DFT results

At the DD-r2SCANH with spin-orbit coupling level, SrAc2O4 (I-42d) shows a calculated VBM–CBM gap of 6.24 eV.

According to r2SCAN, La2AlSiH3 (No. 38) has a calculated VBM–CBM gap of 0.00 eV.